Simulation summary

We ran r²SCAN+rVV10 on the (100) surface of TiGeO4 in Cmmm, orthorhombic and found that its E_vac − E_VBM is 7.84 eV. When CaIn2Bi in P4/mmm, tetragonal is calculated with r²SCAN+rVV10, the modulus of rigidity (G) is 15 GPa and the Young's modulus (Y) is 40 GPa.